{"formula": "(100)-oriented Fe2La3B2N3 surface", "sg": "I4/mmm", "case": "slab thickness = 7.3 Å", "xc": "r2SCAN meta-GGA", "density of states N(E) averaged over approximately E_F ± 0.2 eV [states/eV per atom]": 0.332, "DOS spin polarization near E_F [%]": 5.43, "maximum local spin moment [Bohr magnetons]": 2.702}
{"formula": "L12 Pd3Fe", "sg": "Pm-3m", "case": "Sc substituting for Pd, on 1 of 24 sublattice sites", "xc": "HSE06 hybrid DFT", "ΔE_sub [eV]": -2.1}